[PBEsol with spin–orbit coupling] Sc-Pt compound Sc₂Pt (Pnma, orthorhombic): energy below which phonons contribute half of the electrical resistivity at 77 K = 8.9 meV
[DFT (r2SCAN)] iridium palladium boride IrPdB (Fdd2, orthorhombic): energy below which phonons contribute half of the electrical resistivity at 77 K = 10 meV
[DFT (r2SCAN)] Pd2HfIn (Fm-3m): energy below which phonons contribute half of the electrical resistivity at 77 K = 6.1 meV
[DFT (r2SCAN)] magnesium indium nitride Mg₆In₂N (Fm3̄m, cubic): energy below which phonons contribute half of the electrical resistivity at 77 K = 10 meV